Simulation summary

When Sc2Ge2Te5 (P-3m1) (+0.5% biaxial strain in the (11-20) plane) is calculated with rev-vdW-DF2, the mean atomic volume is 28.7 Å³ per atom.
We ran BLYP on cubic perovskite strontium hafnate and found that its computed electronic band gap is 3.79 eV. Measurements on SrHfO3 (Pm-3m) find a band gap of 6.1 eV (cubic perovskite).
We ran GW (G0W0@PBE) on orthorhombic ZnGeO2 (Cmc21, #36) and found that its computed electronic band gap is 2.20 eV.
When orthorhombic Fe-Co-Pt compound Fe3Co4Pt (Cmmm, #65) (+1.2% uniaxial strain along [001]) is calculated with AM05, the electronic density of states near the Fermi level (within about 0.2 eV) is 0.688 states/eV per atom, the spin polarisation near the Fermi level is -52.05 % and the largest on-site spin moment is 2.747 μB.
When an ultrathin sheet of ordered GeSe0.5Te0.5 (+2% uniaxial strain in its plane, at right angles to a shortest lattice vector) is calculated with DFT-LDA, the conduction band minimum below the vacuum level is 3.84 eV.
We ran PET-OMat-S (machine-learned potential) on orthorhombic Zr-Al-Sn compound ZrAl2Sn (Pmm2, #25) and found that its incompressibility is 79 GPa.
We ran PBE+D3(BJ) on TiReS3Se (P3m1) (on the lattice of WReS3Se) and found that its magnetic moment is 0.09 Bohr magnetons per atom.
We ran DFT (PBEsol) on SnSiO4 (P2) (-0.75% uniaxial strain along [010]) (remark: doubtful) and found that its direction-averaged hole mass m_h (harmonic mean) is 5.091 mₑ.
We ran DFT (PBE) on FeCoSi (P-3m1) (+1.2% biaxial strain in the (0001) plane) and found that its computed electronic band gap is 0.00 eV.
When orthorhombic AlB2N3 (Cmc21, #36) (at 16 GPa) is calculated with DFT (r2SCAN) (remark: doubtful), the direction-averaged hole mass m_h (harmonic mean) is 1.133 mₑ.
We ran mBJ on tetragonal Sr2TiSnO6 (strontium titanium tin oxide) (I4/m, #87) and found that its electron effective mass m* is 0.59 mₑ.
We ran MACE-MPA-0 (machine-learned potential) on monoclinic Sc5InN6 (scandium indium nitride) (P2/m, #10) (-1% uniaxial strain along [010]) and found that its strain energy E_s is 1.361 meV per atom and its uniaxial stress σ (positive in tension) is -3.760 GPa.
We ran GW (G0W0@PBE) on wurtzite AlN (P63mc) (-3% biaxial strain in the (11-20) plane) and found that its computed E_g^dir is 6.009 eV. When unstrained AlN (wurtzite, P63mc) is measured, the band gap is 6.0 eV (300 K).
When LaCo2Si (R-3m) is calculated with DFT-LDA, the computed electronic band gap is 0.00 eV.
When orthorhombic ordered Zr0.5Ti0.5Si (Pmmm, #47) is calculated with PET-OMat-S (machine-learned potential), the lowest zone-center optical phonon frequency (negative if imaginary) is -79.16 cm⁻¹.
We ran DFT-LDA on tetragonal BaMnSb2 (barium manganese antimonide) (I4/mmm, #139) (at 1.5 GPa) and found that its magnetic moment is 0.00 Bohr magnetons per atom.
When tetragonal YGaN2 (yttrium gallium nitride) (P4/mmm, #123) is calculated with DFT (PBEsol), the G_H is 106.0 GPa, the aggregate Young's modulus Y (VRH) is 262.9 GPa, the elastic stiffness c11 is 327.6 GPa, the elastic stiffness c12 is 70.62 GPa, the elastic stiffness c13 is 104.9 GPa and the elastic stiffness c33 is 300.4 GPa.
When hexagonal tungsten disilicide (P6422, #181) is calculated with hybrid DFT (HSE06), the computed E_g^dir is 1.189 eV.
We ran DFT (PBE) on an ultrathin sheet of aluminum chloride (+2% biaxial strain in its plane) (remark: without LO-TO splitting) and found that its maximum zone-center phonon frequency (no LO-TO splitting) is 461 cm⁻¹.
When tetragonal tantalum nitride (I41md, #109) (+2% biaxial strain in the (001) plane) is calculated with GW (G0W0@PBE), the computed E_g^dir is 1.000 eV.
When orthorhombic BaHfInSi2 (barium hafnium indium silicide) (Cmmm, #65) is calculated with DFT (PBE), the maximum first-shell bond length around silicon is 2.831 Å.
We ran DFT (PBE) on AlNbO4 (Cmmm) (-1% biaxial strain in the (001) plane) and found that its computed E_g^dir is 1.485 eV.
We ran DFT (PBEsol) on trigonal Ru-Ir compound Ru4Ir3 (P3m1, #156) (+1.5% uniaxial strain along [11-20]) and found that its strain energy E_s is 4.860 meV per atom, its uniaxial stress σ (positive in tension) is 7.626 GPa and its electronic density of states near the Fermi level (within about 0.4 eV) is 0.881 states/eV per atom.
We ran MACE-MPA-0 (machine-learned potential) on PdPt3S3Te (Pm) and found that its mean atomic volume is 20.7 Å³ per atom.